| crystal | system | method | remark | net GPC (Ru, 300 °C) [atoms/nm²] | net GPC (Ru, 400 °C) [atoms/nm²] |
|---|---|---|---|---|---|
| thermal ALD of Ru on Ru(10-11) from Ru(CH2CHCHCH2)(PhEt), then HCOOH | doses: 10 Pa for 2 s then 100 Pa for 10 s, with 5 s purges, PhEt: ethylbenzene | a mean-field microkinetic model on optB88-vdW//rev-vdW-DF2 (worse than guessing on published processes) | this model missed its lab check; the precursor already loosens a ligand as it lands; the model has no sink for the precursor's carbon, so any that stays limits growth; self-limited growth | 0.21 | 3.3 |